First-principles data

| Formula | Symmetry | Case | Method | Atomic volume [Å³/atom] |
|---|---|---|---|---|
| MoReS4 | P-6m2 | at 6 GPa | vdW-DF-C09 | 16 |
| CdZn3O4 | P3m1 | - | PBE | 13 |
| KScCd₂F₈ | Cm, monoclinic | - | MACE-MPA-0 (machine-learned potential) | 19 |
| Sc₂AgTiN₄ | P-6m2, hexagonal | (0001) biaxial strain, ε = -1% | revPBE | 13 |